First-principles data

Task: estimate the hybrid DFT (HSE06) result for InAl5P4Bi2 [P3m1].
Answer: DOS near E_F (about ±0.4 eV) 0.115 states/eV per atom

Task: estimate the DFT (LDA) result for LaLuScAg3 [I4/mmm].
Answer: DOS near E_F (about ±0.4 eV) 0.949 states/eV per atom

Q: What does optB86b-vdW give for HfZrVN3 [P-6m2]?
A: The DOS near E_F (about ±0.4 eV) is 0.549 states/eV per atom.

Task: estimate the BLYP result for Hf2Mo3VC6 [P3m1].
Answer: DOS near E_F (about ±0.4 eV) 0.462 states/eV per atom